MnInCl3 (Pm-3m) was studied in r2SCAN+U+rVV10, where its D_calc equals 3.69 g/cc and its decomposition energy (negative if stable) equals 26 meV/atom.
MnCrO3(OH) (Pm, #6) was studied in r2SCAN+U, where its elastic shear modulus equals 129 GPa and its E equals 317 GPa.
Within r2SCAN linear response, SrCrO2 (P4/mmm, #123) (transition: Néel) is found to have a linear-response Curie–Weiss temperature Θ_CW of -999 K, an energy width of the spin-wave dispersion from a linear-response (LR) calculation of 134 meV and a magnon velocity from linear response of 56.0 km s⁻¹.
Within r2SCAN+rVV10, Cd3PI3 (Pm, #6) is found to have a D_calc of 5.02 g/cc, a decomposition energy (negative if stable) of 12 meV/atom and a cohesive energy per atom of 2.20 eV/atom.
Li3MnP2 (I-42d, #122) was studied in DFT-r2SCAN, where its magnetization M equals 0.67 μB/atom.
LaCu2Ag3 (P6/mmm, #191) was studied in DFT-r2SCAN, where its ΔH_f equals -0.10 eV/atom.
KNaMgSi2O6 (Fmm2, #42) was studied in the learned potential PET-MAD, at its own relaxed structure and not DFT's, where its mean atomic volume of the MLFF-optimized structure equals 18.31 A^3/atom, its ML-potential energy of formation for structures optimised with the same potential equals -2.779 eV/atom and its ML-potential decomposition energy (negative if stable, all structures relaxed with the same potential) equals 31 meV/atom.
Within r2SCAN+rVV10, CrTeI (I41md, #109) is found to have a V/N of 29.4 A^3/atom.